DFT results

crystal	symmetry	case	theory	remark	result
Pb₃Se₂Te	C2/c	-	GGA-PBEsol	-	atomic volume 30 Å³/atom
MoP₂ (molybdenum diphosphide)	C2/m	-	SG4	-	N(E) within ~0.2 eV of EF 0.213 states/eV per atom
AgBiF4	I41/amd	+2.4% biaxial strain in the (001) plane, other dimensions held	HSE	-	computed band gap 5.0 eV
CaLaCoGa	F-43m	-	HSE	not the ground state	computed band gap 0.0 eV